Computed values

Q: What does DFT (PBEsol) give for ordered Sn0.75Si0.25O2 in R-3, No. 148?
A: The heat of formation is -1.8 eV atom⁻¹.

Q: What does MACE-MPA-0 (machine-learned potential) give for Ba2BiNbO6 in Amm2, No. 38?
A: The heat of formation is -2.5 eV atom⁻¹.

Task: estimate the DFT (PBE) result for La2PtPdBi2 in R3m, No. 160.
Answer: heat of formation -1.0 eV atom⁻¹

Task: estimate the MACE-MPA-0 (machine-learned potential) result for Li2LaGa in Fm-3m, No. 225.
Answer: heat of formation -0.3 eV atom⁻¹